Compound, Space group, System, Method, Remark, Workfunction [eV]
(100)-oriented orthorhombic intermetallic SrMg2In6 surface, "Immm, No. 71", 6.7 Å film, DFT (PBEsol), "doubtful: the cells may differ in a second way, such as a distortion that only some of them made, so their differences needn't come from the stated change", 3.62
(101)-oriented tetragonal intermetallic Au4Cu surface, "I4/mmm, No. 139", 5.7 Å film, DFT-LDA, -, 5.45
(110)-oriented tetragonal intermetallic Co5Pd surface, "P4/mmm, No. 123", 3.6 Å film, r2SCAN meta-GGA, -, 4.62
(11-20)-oriented rhombohedral intermetallic Ru2PtNiAl4 surface, "R-3m, No. 166", 10.5 Å film, HSE03, -, 4.91